CsRbH2S2 (Pm), +1.5% biaxial strain in the (100) plane by DFT (r2SCAN) -> atomic volume 29.4 Å³ per atom
Zn3PdAg (C2/c) by r²SCAN+D3(BJ)+SOC -> atomic volume 14.4 Å³ per atom
Al3As2Sb (P3m1, #156), (0001) biaxial strain, ε = -1% by PBEsol+D3 -> atomic volume 24.6 Å³ per atom
Zr2NbTiSi4 (zirconium niobium titanium silicide) (Pm, #6) by MACE-MPA-0 (machine-learned potential) -> atomic volume 16.4 Å³ per atom
Hf6Al3CN2 (C2/m, #12) by AM05 -> atomic volume 15.7 Å³ per atom
Hf-Cu compound HfCu2 (P6/mmm, #191), (0001) biaxial strain, ε = +0.75% by HSEsol -> atomic volume 14.8 Å³ per atom
Ga2Al3P3As2 (R3m) by DFT (r2SCAN) -> atomic volume 21.4 Å³ per atom
Cr6AlGe (chromium aluminum germanide) (Pm-3, #200) by DFT (r2SCAN) -> atomic volume 11.8 Å³ per atom